DFT results

[HSE06//r2SCAN+rVV10] bare monoclinic HfO2(001) (remark: the surface is metastable, as it has a lower form; a thin slab's edges, which may be those of its other face): VBM vs. vacuum = -8.09 eV, E_CBM (vs. vacuum) = -2.76 eV
[PBEsol + dilute-defect thermodynamics] Ni5Al3 in Cmmm, Al vacancy, the 4j Al site, with the a axis shorter than b (remark: not checked against measurements): E_f,eff (low T, stoichiometric composition) = 2.07 eV
[B2GP-PLYP-D3(BJ)//ωB97X-D3(BJ)] gaseous SiEtF3, name: ethyltrifluorosilane (remark: not checked against measurements; the ion is at best metastable): anion vertical electron detachment energy (VEDE) = 1.58 eV
[ωB97X-D3(BJ)] gaseous GeF2(OH)2⁺, doublet, cation of: difluorodihydroxygermane: θ_O-Ge-O = 93 °